FeTaTe2 in #156 by r2SCAN+D3(BJ) → E_f -0.21 eV per atom
Al6Co6Nb2WTa in #107 by r2SCAN meta-GGA (remark: doubtful: it includes the strain energy of another functional's geometry) → E_f -0.13 eV per atom
tin telluride (SnTe) in #62 by HSE06 hybrid DFT (remark: doubtful: it includes the strain energy of another functional's geometry) → E_f -0.27 eV per atom; vs expt.: SnTe (Fm-3m): formation enthalpy = -60.7 kJ/mol (298 K)
Mg4SnTeSe4 in Cm by PET-OMat-S (machine-learned potential) → E_f -0.95 eV per atom
TiGe in #63 by HSE06 hybrid DFT (remark: doubtful: it includes the strain energy of another functional's geometry) → E_f -0.64 eV per atom
GaZn2LaGe in #44 by WC (remark: doubtful: it includes the strain energy of another functional's geometry) → E_f -0.50 eV per atom
Sn2TaS4Se2 in #12 by HSE06+D3(BJ) (remark: doubtful: it includes the strain energy of another functional's geometry) → E_f -0.68 eV per atom
Ag3Br2Cl3 in #8 by TM (remark: doubtful: it includes the strain energy of another functional's geometry) → E_f -0.42 eV per atom
LuY2Fe3Co6 in R-3m by N12 (remark: doubtful: it includes the strain energy of another functional's geometry) → E_f -0.16 eV per atom
Pt2HfMgSb2 in #122 by HSE06 hybrid DFT (remark: doubtful: it includes the strain energy of another functional's geometry) → E_f -1.06 eV per atom
TiV2N in P4/nmm by PET-MAD-S 1.6 (machine-learned potential) → E_f -1.01 eV per atom
Sn4GeSe5 in #79 by r2SCAN meta-GGA → E_f -0.35 eV per atom
6H-lead iodide, two-dimensional crystal, 1 ML by r2SCAN+D3(BJ) → E_f -0.93 eV per atom
Ag2AlGaSSe3 in P1 by DFT-LDA → E_f -0.54 eV per atom
Sr3BaSi8 in #164 by DFT (PBEsol) → E_f -0.42 eV per atom
Y3C2 in P-3m1 by r2SCAN meta-GGA → E_f -0.49 eV per atom
FeLaSi2 in #63 by HSE06 hybrid DFT (remark: doubtful: it includes the strain energy of another functional's geometry) → E_f -0.37 eV per atom
Pt3NiSi8 in #221 by DFT (PBEsol) → E_f -0.48 eV per atom
ScLa4Mg3 in #123 by r2SCAN+D3(BJ)-ATM → E_f -0.07 eV per atom
IrIn2O6 in P42/mnm by DFT (PBEsol) (remark: doubtful) → E_f -1.16 eV per atom
IrBaO4 in #15 by r2SCAN meta-GGA → E_f -1.58 eV per atom
RuHf2Si2 in #12 by DFT (PBEsol) → E_f -0.91 eV per atom
Zn3CaGe2 in #12 by DFT-LDA (remark: doubtful: it includes the strain energy of another functional's geometry) → E_f -0.25 eV per atom
Pd4Se3S5 in P3m1 by vdW-DF3-opt1 (remark: doubtful: it includes the strain energy of another functional's geometry) → E_f -0.33 eV per atom